Simulation summary

Crystal & Symmetry & Case & Method & Remark & Result \\
\hline
Mo$_{3}$Si & Pm$\bar{3}$n & lithium diffusion by exchange with a vacancy, substitutional on the Mo site, paired with a Mo vacancy, chemical potentials limited by the elemental phases or spontaneous vacancy formation, competing compounds neglected & PBEsol on r2SCAN geometries & the same calculation in r2SCAN missed its lab check; diffusion in real samples may be far faster & activation energy of diffusion with equilibrium vacancies (Mo-rich) 4.56 eV; activation energy of diffusion with equilibrium vacancies (Si-rich) 4.06 eV \\
NbAl3 & I4/mmm & Zr migration by the vacancy mechanism, on Al's site, paired with a vacancy of Al, rich limits set by the pure elements or spontaneous vacancies, ignoring other compounds & optB86b-vdW on r2SCAN geometries & the same calculation in r2SCAN missed its lab check; diffusion in real samples may be far faster & activation energy of diffusion with equilibrium vacancies (Nb-rich) 2.74 eV; activation energy of diffusion with equilibrium vacancies (Al-rich) 3.30 eV \\
RuSi & Pm$\bar{3}$m & cobalt diffusion by exchange with a vacancy, substitutional on the Ru site, paired with a Ru vacancy, chemical potentials limited by the elemental phases or spontaneous vacancy formation, competing compounds neglected & PBEsol on r2SCAN geometries & the same calculation in r2SCAN missed its lab check; an upper bound; diffusion in real samples may be far faster & activation energy of diffusion with equilibrium vacancies (Ru-rich) 5.11 eV; activation energy of diffusion with equilibrium vacancies (Si-rich) 4.19 eV \\
AlOs & Pm$\bar{3}$m & titanium diffusion by exchange with a vacancy, solute Ti substituted for Os plus an Os vacancy as the starting pair, whose minimum-energy configuration has Ti on the Al site, rich conditions bounded by the pure elements or by vacancies forming spontaneously, ignoring competing phases & r²SCAN & this method missed its lab check; an upper bound; diffusion in real samples may be far faster & activation energy of diffusion with equilibrium vacancies (Os-rich) 4.07 eV; activation energy of diffusion with equilibrium vacancies (Al-rich) 3.18 eV \\
V2N & P-31m & Sb migration by the vacancy mechanism, on V's site, paired with a vacancy of V, rich limits set by the pure elements or spontaneous vacancies, ignoring other compounds & PBEsol on r2SCAN geometries & the same calculation in r2SCAN missed its lab check; diffusion in real samples may be far faster & activation energy of diffusion with equilibrium vacancies (V-rich) 5.14 eV; activation energy of diffusion with equilibrium vacancies (N-rich) 3.45 eV \\
Hf & P63/mmc & Ti migration by the vacancy mechanism, on Hf's site, paired with a vacancy of Hf & RPBE on r2SCAN geometries & the same calculation in r2SCAN missed its lab check on differences between solutes & activation energy of diffusion with equilibrium vacancies 3.16 eV; activation energy of diffusion at a fixed vacancy concentration 0.91 eV \\
CMo & P$\bar{6}$m2 & hafnium diffusion by exchange with a vacancy, substitutional on the Mo site, paired with a Mo vacancy, chemical potentials limited by the elemental phases or spontaneous vacancy formation, competing compounds neglected & RPBE on r2SCAN geometries & the same calculation in r2SCAN missed its lab check; diffusion in real samples may be far faster & activation energy of diffusion with equilibrium vacancies (Mo-rich) 8.10 eV; activation energy of diffusion with equilibrium vacancies (C-rich) 7.73 eV \\
NiAl & Pm-3m & In migration by the vacancy mechanism, starting from In on Ni's site and a vacancy of Ni, whose lowest pair has In moved to Al's site, rich limits set by the pure elements or spontaneous vacancies, ignoring other compounds & PBEsol on r2SCAN geometries & the same calculation in r2SCAN missed its lab check; an upper bound; diffusion in real samples may be far faster & activation energy of diffusion with equilibrium vacancies (Ni-rich) 3.39 eV; activation energy of diffusion with equilibrium vacancies (Al-rich) 2.27 eV \\
AlRu & Pm$\bar{3}$m & indium diffusion by exchange with a vacancy, substitutional on the Al site, paired with an Al vacancy, chemical potentials limited by the elemental phases or spontaneous vacancy formation, competing compounds neglected & optB86b-vdW on r2SCAN geometries & the same calculation in r2SCAN missed its lab check; a structure wasn't relaxed in its final electronic state; an upper bound; the vacancy wasn't relaxed in its final electronic state; diffusion in real samples may be far faster & activation energy of diffusion with equilibrium vacancies (Ru-rich) 5.27 eV; activation energy of diffusion with equilibrium vacancies (Al-rich) 6.53 eV \\
AlCTi$_{2}$ & P6$_{3}$/mmc & beryllium diffusion by exchange with a vacancy, occupying the Al lattice site, associated with a missing Al atom & r²SCAN & this method missed its lab check; diffusion in real samples may be far faster & activation energy of diffusion with equilibrium vacancies (against bulk Al) 3.88 eV \\
TiAl3 & I4/mmm & Ru migration by the vacancy mechanism, starting from Ru on Al's site and a vacancy of Al, whose lowest pair has Ru moved to Ti's site, rich limits set by the pure elements or spontaneous vacancies, ignoring other compounds & optB86b-vdW on r2SCAN geometries & the same calculation in r2SCAN missed its lab check; an upper bound; diffusion in real samples may be far faster & activation energy of diffusion with equilibrium vacancies (Ti-rich) 2.55 eV; activation energy of diffusion with equilibrium vacancies (Al-rich) 3.09 eV \\
Ni$_{3}$Si & Pm$\bar{3}$m & chromium diffusion by exchange with a vacancy, substitutional on the Ni site, paired with a Ni vacancy, chemical potentials limited by the elemental phases or spontaneous vacancy formation, competing compounds neglected & PBEsol on r2SCAN geometries & the same calculation in r2SCAN missed its lab check; an upper bound; diffusion in real samples may be far faster & activation energy of diffusion with equilibrium vacancies (Ni-rich) 2.73 eV; activation energy of diffusion with equilibrium vacancies (Si-rich) 2.03 eV \\
RhSi & Pnma & cobalt diffusion by exchange with a vacancy, Rh-substitutional, in a pair with V_Rh, axes chosen so that c > a > b, rich limits at Δμ$_{i}$ = 0 or zero vacancy formation energy, whichever is reached first, without other compounds & RPBE on r2SCAN geometries & the same calculation in r2SCAN missed its lab check; an upper bound; diffusion in real samples may be far faster & activation energy of diffusion with equilibrium vacancies (Rh-rich) 5.34 eV; activation energy of diffusion with equilibrium vacancies (Si-rich) 3.76 eV \\
CZr & Fm$\bar{3}$m & platinum diffusion by exchange with a vacancy, substitutional on the C site, paired with a C vacancy, chemical potentials limited by the elemental phases or spontaneous vacancy formation, competing compounds neglected & PBEsol on r2SCAN geometries & the same calculation in r2SCAN missed its lab check; diffusion in real samples may be far faster & activation energy of diffusion with equilibrium vacancies (Zr-rich) 3.07 eV; activation energy of diffusion with equilibrium vacancies (C-rich) 4.04 eV \\
RuTi & Pm$\bar{3}$m & scandium diffusion by exchange with a vacancy, substitutional on the Ti site, paired with a Ti vacancy, chemical potentials limited by the elemental phases or spontaneous vacancy formation, competing compounds neglected & PBEsol on r2SCAN geometries & the same calculation in r2SCAN missed its lab check; an upper bound; diffusion in real samples may be far faster & activation energy of diffusion with equilibrium vacancies (Ru-rich) 4.85 eV; activation energy of diffusion with equilibrium vacancies (Ti-rich) 6.36 eV \\
AlSc & Pm$\bar{3}$m & manganese diffusion by exchange with a vacancy, substitutional on the Al site, paired with an Al vacancy, chemical potentials limited by the elemental phases or spontaneous vacancy formation, competing compounds neglected & RPBE on r2SCAN geometries & the same calculation in r2SCAN missed its lab check; the whole cell distorts, so it may depend on the cell's size; an upper bound; diffusion in real samples may be far faster & activation energy of diffusion with equilibrium vacancies (Sc-rich) 2.82 eV; activation energy of diffusion with equilibrium vacancies (Al-rich) 3.69 eV \\
Al$_{3}$Ni$_{2}$ & P$\bar{3}$m1 & tantalum diffusion by exchange with a vacancy, substitutional on the Al site, paired with an Al vacancy, chemical potentials limited by the elemental phases or spontaneous vacancy formation, competing compounds neglected & RPBE on r2SCAN geometries & the same calculation in r2SCAN missed its lab check; diffusion in real samples may be far faster & activation energy of diffusion with equilibrium vacancies (Ni-rich) 2.44 eV; activation energy of diffusion with equilibrium vacancies (Al-rich) 3.43 eV \\
B$_{2}$Hf & P6/mmm & lithium diffusion by exchange with a vacancy, substitutional on the Hf site, paired with a Hf vacancy, chemical potentials limited by the elemental phases or spontaneous vacancy formation, competing compounds neglected & r²SCAN & this method missed its lab check; may not be converged with the cell's size; diffusion in real samples may be far faster & activation energy of diffusion with equilibrium vacancies (Hf-rich) 10.14 eV; activation energy of diffusion with equilibrium vacancies (B-rich) 6.93 eV \\
Al$_{3}$Ru$_{2}$ & I4/mmm & manganese diffusion by exchange with a vacancy, substitutional on the Al site, paired with an Al vacancy, chemical potentials limited by the elemental phases or spontaneous vacancy formation, competing compounds neglected & r²SCAN & this method missed its lab check; an upper bound; diffusion in real samples may be far faster & activation energy of diffusion with equilibrium vacancies (Ru-rich) 2.91 eV; activation energy of diffusion with equilibrium vacancies (Al-rich) 4.19 eV \\
Si$_{2}$Zr & Cmcm & molybdenum diffusion by exchange with a vacancy, on Zr's site, paired with a Zr vacancy, axes c < a < b, rich limits from the pure elements or spontaneous vacancy formation, competing phases ignored & optB86b-vdW on r2SCAN geometries & the same calculation in r2SCAN missed its lab check; an upper bound; diffusion in real samples may be far faster & activation energy of diffusion with equilibrium vacancies (Zr-rich) 7.75 eV; activation energy of diffusion with equilibrium vacancies (Si-rich) 5.74 eV \\
CW$_{2}$ & P$\bar{3}$1m & rhodium diffusion by exchange with a vacancy, substitutional on the W site, paired with a W vacancy, chemical potentials limited by the elemental phases or spontaneous vacancy formation, competing compounds neglected & RPBE on r2SCAN geometries & the same calculation in r2SCAN missed its lab check; diffusion in real samples may be far faster & activation energy of diffusion with equilibrium vacancies (W-rich) 4.00 eV; activation energy of diffusion with equilibrium vacancies (C-rich) 3.95 eV \\
CNTi$_{2}$ & I4$_{1}$/amd & lanthanum diffusion by exchange with a vacancy, ordered-alloy cell, substitutional defect at Ti as a complex with a Ti monovacancy & PBEsol on r2SCAN geometries & the same calculation in r2SCAN missed its lab check; diffusion in real samples may be far faster & activation energy of diffusion with equilibrium vacancies (against bulk Ti) 9.92 eV \\
Ir & Fm$\bar{3}$m & scandium diffusion by exchange with a vacancy, occupying the Ir lattice site, associated with a missing Ir atom & optB86b-vdW on r2SCAN geometries & the same calculation in r2SCAN missed its lab check on differences between solutes & activation energy of diffusion with equilibrium vacancies 4.24 eV; activation energy of diffusion at a fixed vacancy concentration 2.48 eV \\
Si$_{3}$Ti$_{5}$ & P6$_{3}$/mcm & niobium diffusion by exchange with a vacancy, substitutional on the Ti site, paired with a Ti vacancy, chemical potentials limited by the elemental phases or spontaneous vacancy formation, competing compounds neglected & PBEsol on r2SCAN geometries & the same calculation in r2SCAN missed its lab check; diffusion in real samples may be far faster & activation energy of diffusion with equilibrium vacancies (Ti-rich) 6.05 eV; activation energy of diffusion with equilibrium vacancies (Si-rich) 4.71 eV \\